DFT results

Q: What does hybrid DFT (HSE06) give for interstitial H in amorphous InGaZnO4 of low density (5.53 g/cm³) (168-atom sample no. 2, Fermi level at the conduction band minimum, against ½H2) (remark: a learned potential made the glass; not checked against measurements)?
A: The formation energy at the most stable site (charge +1) is -1.02 eV and the formation energy at the most stable site (charge -1, counting only the hydride at -1) is 0.75 eV.